First-principles data

r2SCAN meta-GGA gives the (010) surface of monoclinic Pb4SnS2Se3 (space group Cm) (8.5 Å film) a surface energy of 0.2 J/m².

HSE06 hybrid DFT predicts that the neutral V_Zn defect in hexagonal BaZnGa (space group P63/mmc) (24-atom cell) has an electronic DOS in a window of about ±0.4 eV centered on the Fermi energy of 0.666 states/eV per atom.

DFT (PBEsol) predicts that the Li_Hg defect (site 2 of 2) in trigonal MgHg2ZnS4 (space group P3m1) (1 in 8) (remark: doubtful: the moment doesn't fit the electron count, so bands are partly filled on this k-mesh) has a cell spin magnetic moment of 0.536 Bohr magnetons and a maximum atom-resolved spin moment of 0.062 Bohr magnetons.

PET-OMat-S (machine-learned potential) predicts that the Si_Al defect in tetragonal MgLa2Al (space group P4/mmm) (1 in 8) has a substitutional energy of -0.4 eV.

r2SCAN meta-GGA gives monoclinic PtPd6Au2 (space group C2/m) an atomic volume of 16 Å3/atom.

r2SCAN+rVV10 predicts that the neutral V_Si defect in cubic Ni7Si (space group Fm-3m) (32-atom cell, Ni-rich) has an E_form of 1.8 eV.

HSE06 hybrid DFT gives the (100) surface of orthorhombic KCd2F5 (space group Immm) (8.7 Å film) an IP of 8.0 eV.

DFT (PBEsol) predicts that the (11-20) surface of hexagonal HfNiP (space group P63/mmc) (3.7 Å film) has an E_vac − EF of 4.3 eV.

DFT (PBEsol) predicts that trigonal ScAl2Si2 (space group P-3m1) has an atomic volume of 18 Å3/atom.

WC predicts that the (0001) surface of trigonal CoNi2 (space group P-3m1) (6.0 Å film) has a total magnetic moment per atom of 1.1 μ_B/atom.

vdW-DF-cx predicts that a (010) film of Li2PbO3 (about 14 Å thick, with Cr for the outermost Pb) has a CBM depth below vacuum of 4.9 eV.

r2SCAN meta-GGA gives the (001) surface of NpS2 (space group P4/nmm) (7.5 Å film) an electronic DOS in a window of about ±0.2 eV centered on the Fermi energy of 0.615 states/eV per atom, a spin polarization ratio near the Fermi energy of 71.42 % and a maximum atom-resolved spin moment of 3.589 Bohr magnetons.

DFT-LDA gives the (100) surface of tetragonal TiNi2Al5 (space group I4/mmm) (7.8 Å film) an electronic DOS in a window of about ±0.2 eV centered on the Fermi energy of 0.548 states/eV per atom.

r2SCAN meta-GGA gives tetragonal BaPb3Ca4Te8 (space group I4/mmm) an E_form of -1.4 eV/atom.

HISS predicts that the neutral B_i defect in cubic Ir7In (space group Fm-3m) (32-atom cell) has an electronic DOS in a window of about ±0.4 eV centered on the Fermi energy of 0.502 states/eV per atom.

SCAN+rVV10 gives Y6Zn5Sn (space group Immm) an electronic DOS in a window of about ±0.4 eV centered on the Fermi energy of 0.667 states/eV per atom.